{"formula": "amorphous InGaZnO4 of low density (5.53 g/cm³)", "case": "O atom (of a hydroxyl; neighbours Ga at 1.98 Å (which has 5 O), Zn at 2.04 Å (5 O), Ga at 2.26 Å (5 O); H at 0.967 Å; 0.97 Å from the defect) at interstitial H (charge +1; as a hydroxyl; nearest metals Zn at 2.4 Å, Ga at 2.6 Å, Ga at 2.6 Å, In at 3.1 Å and Zn at 3.2 Å)", "xc": "r2SCAN with a full core hole", "remark": "such values missed their lab check; a learned potential made the glass", "chemical shift of the O K absorption edge onset vs. the same atom with the defect absent [eV]": 1.14, "defect-induced shift of the same atom's O K-edge absorption centroid [eV]": 0.70}